DFT results

Formula; Space group; System; Method; Remark; Result
GdPd₂Si (001) surface; Pnma, orthorhombic; 8.3 Å thick; HSE; doubtful: it includes the strain energy of another functional's geometry; surface energy 1.50 J/m2
ScCuGa₂; Cmcm, orthorhombic; -; MS0; -; density of states within about 0.4 eV of the Fermi level 0.381 states/eV per atom
TaCrB₄; P6/mmm, hexagonal; Co_{Cr} defect, 1 out of 4; PBEsol+DMFT; -; "largest lasting moment of a d shell in the paramagnet 1.108 μB; largest instantaneous moment of a d shell 2.150 μB"
Si₃CGe₂; Cm, monoclinic; neutral V_{C} defect, 36-atom cell, chemical potentials of the pure elements; SevenNet-0 (machine-learned potential); -; defect formation energy -0.06 eV
Sr₂LaTe₃; -; film with its surfaces parallel to the (112̄0) planes, approximately 9 Å thick, {110} in cubic notation, with barium replacing the outermost strontium; vdW-DF-cx; doubtful; work function 2.42 eV
Rb2LiCrI6; P-3m1; -; DFT-LDA; -; net moment 0.30 μB/atom
PdPt₃Te₈; R3̄, rhombohedral; -; DFT-LDA; -; "Poisson's ratio (Hill average) 0.357; longitudinal speed of sound in a polycrystal 3.913 km/s; transverse speed of sound in a polycrystal 1.847 km/s; elastic Debye temperature 216.6 K"
LaPtI; -; 2D slab; HSE; -; "theoretical widest gap near the Fermi level 1.482 eV; theoretical gap between filled and empty levels 1.482 eV"